* Ag2ZnSnS4 (I-42m): PBEsol+D3(BJ) calculated gap between filled and empty levels 0.190 eV
* Ti2PtPdGe2 (Pm), neutral Ge vacancy (site 7 of 8), 48-atom cell: HSE06 calculated gap between filled and empty levels 0.000 eV
* InGa6Sb7 (P1), neutral Sb monovacancy (V_Sb) (site 5 of 7), 28 atoms/cell: PBEsol calculated gap between filled and empty levels 0.000 eV
* RbInBiH (R3m), neutral Bi monovacancy (V_Bi), 32 atoms/cell: optB86b-vdW (remark: doubtful: the moment doesn't fit the electron count, so bands are partly filled on this k-mesh) calculated gap between filled and empty levels 0.000 eV